Calculated properties

1. monoclinic Li4CoFe3P4O16 in Pm: r2SCAN+U ΔHf -2.34 eV atom⁻¹